Computed values

DFT (PBE) run on RbPrV₄P₄ (space group P4/mmm, No. 123) finished: cell volume per atom = 19.4 Å³/atom
DFT (PBE) run on Sc2InAl2N5 (space group R-3m) finished: cell volume per atom = 10.7 Å³/atom